| crystal | space group | case | method | remark | result |
|---|---|---|---|---|---|
| AlAg2KF6 | R-3, #148 | Cs_K, 1/4 substitution | GGA-PBEsol | - | theoretical largest spacing between adjacent energy levels near the Fermi level 2.369 eV; theoretical electronic gap between occupied and empty levels 2.369 eV |
| Ca3Au4 | R-3 | Ga substituting for Au (site 1 of 3), 1 in 16 | r2SCAN+SOC | - | electronic DOS in a window of about ±0.4 eV centered on the Fermi energy 0.437 states/eV per atom |
| Al3NiRh2Zr2Hf | Cm, #8 | neutral Hf_Rh, 27-atom supercell | GAM | - | electronic DOS in a window of about ±0.4 eV centered on the Fermi energy 0.607 states/eV per atom |
| chalcopyrite ZnGeAs2 | - | Ti_Zn, 1/8 substitution | HSE | doubtful: it includes the strain energy of another functional's geometry | substitutional energy 0.27 eV |